{"formula": "tetragonal ZnHgF4", "sg": "#141", "xc": "DFT-LDA", "remark": "doubtful: it includes the strain energy of another functional's geometry", "formation energy per atom [eV/atom]": -1.9}
{"formula": "orthorhombic Pt2GeSi", "sg": "#31", "xc": "TPSS", "density of states within about 0.2 eV of the Fermi energy [states/eV per atom]": 0.236}